PtZr2S2Se4 (No. 156) | r2SCAN+rVV10 | conduction-band effective mass: 0.58 mₑ
LiVSe2 (R3m), -0.75% biaxial strain in the (0001) plane | hybrid DFT (HSE06) | conduction-band effective mass: 0.71 mₑ